DFT results

V_O in amorphous In-Ga-Zn-O (In:Ga:Zn = 1:3:2 at. ratio), structure 6, 168 atoms per cell by HSE06 + transition-state theory with r2SCAN prefactors (remark: a learned potential made the glass; not checked against measurements) => log10 of the defect diffusivity in cm²/s, charge +2, 100 °C -26.0, log10 of the defect diffusivity in cm²/s, charge +2, 200 °C -21.2, log10 of the defect diffusivity in cm²/s, charge +2, 300 °C -18.0, log10 of the defect diffusivity in cm²/s, charge +2, 400 °C -15.8
interstitial H in amorphous Ga-Zn oxide (Ga:Zn = 5:1), 174-atom sample no. 7 by r2SCAN + transition-state theory (remark: a learned potential made the glass; the activation energy is too high, to judge by measurements) => log10 of the defect diffusivity in cm²/s, charge +1, 100 °C -16.5, log10 of the defect diffusivity in cm²/s, charge +1, 200 °C -13.3, log10 of the defect diffusivity in cm²/s, charge +1, 300 °C -11.2, log10 of the defect diffusivity in cm²/s, charge +1, 400 °C -9.8
amorphous InGaZnO4 with an O vacancy, structure 7, 168 atoms per cell by HSE06 (relaxed in HSE06) + transition-state theory with r2SCAN prefactors (remark: a learned potential made the glass; not checked against measurements; corrected for the glass's own relaxation) => log10 of the defect diffusivity in cm²/s, charge +2, 100 °C -20.3, log10 of the defect diffusivity in cm²/s, charge +2, 200 °C -16.1, log10 of the defect diffusivity in cm²/s, charge +2, 300 °C -13.4, log10 of the defect diffusivity in cm²/s, charge +2, 400 °C -11.5
H interstitial in amorphous In-Ga-O (In:Ga = 1:5), structure 1, 180 atoms per cell by HSE06 + transition-state theory with r2SCAN prefactors (remark: a learned potential made the glass; the activation energy is too high, to judge by measurements) => log10 of the defect diffusivity in cm²/s, charge +1, 100 °C -20.4, log10 of the defect diffusivity in cm²/s, charge +1, 200 °C -16.4, log10 of the defect diffusivity in cm²/s, charge +1, 300 °C -13.7, log10 of the defect diffusivity in cm²/s, charge +1, 400 °C -11.9
an O vacancy in amorphous Ga-Zn oxide (Ga:Zn = 2:1), 168-atom sample no. 1 by r2SCAN + transition-state theory (remark: a learned potential made the glass; not checked against measurements) => base-10 logarithm of the defect diffusivity in cm²/s at 100 °C, Fermi energy at the conduction band edge, with trapping at charge 0 -27.1, base-10 logarithm of the defect diffusivity in cm²/s at 200 °C, Fermi energy at the conduction band edge, with trapping at charge 0 -21.7, base-10 logarithm of the defect diffusivity in cm²/s at 300 °C, Fermi energy at the conduction band edge, with trapping at charge 0 -18.2, base-10 logarithm of the defect diffusivity in cm²/s at 400 °C, Fermi energy at the conduction band edge, with trapping at charge 0 -15.7
V_O in amorphous In-Ga-Zn-O (In:Ga:Zn = 1:3:6 at. ratio), structure 3, 154 atoms per cell by HSE06 (relaxed in HSE06) + transition-state theory with r2SCAN prefactors (remark: a learned potential made the glass; not checked against measurements) => base-10 logarithm of the defect diffusivity in cm²/s at 100 °C, Fermi energy at the conduction band edge, with trapping at charge 0 -24.6, base-10 logarithm of the defect diffusivity in cm²/s at 200 °C, Fermi energy at the conduction band edge, with trapping at charge 0 -19.2, base-10 logarithm of the defect diffusivity in cm²/s at 300 °C, Fermi energy at the conduction band edge, with trapping at charge 0 -15.7, base-10 logarithm of the defect diffusivity in cm²/s at 400 °C, Fermi energy at the conduction band edge, with trapping at charge 0 -13.3
an O vacancy in amorphous In-Ga-Zn oxide (In:Ga:Zn = 3:1:2), 168-atom sample no. 1 by DD-PBE0 + transition-state theory with r2SCAN prefactors (remark: a learned potential made the glass; not checked against measurements; corrected for the glass's own relaxation) => log10 of the defect diffusivity in cm²/s, charge +2, 100 °C -19.3, log10 of the defect diffusivity in cm²/s, charge +2, 200 °C -15.4, log10 of the defect diffusivity in cm²/s, charge +2, 300 °C -13.0, log10 of the defect diffusivity in cm²/s, charge +2, 400 °C -11.2
H_i in a-In-Ga-Zn-O (In:Ga:Zn = 2:3:1), structure 5, 174 atoms per cell by r2SCAN + transition-state theory (remark: a learned potential made the glass; the activation energy is too high, to judge by measurements) => log10 of the defect diffusivity in cm²/s, charge +1, 100 °C -22.5, log10 of the defect diffusivity in cm²/s, charge +1, 200 °C -17.9, log10 of the defect diffusivity in cm²/s, charge +1, 300 °C -14.9, log10 of the defect diffusivity in cm²/s, charge +1, 400 °C -12.9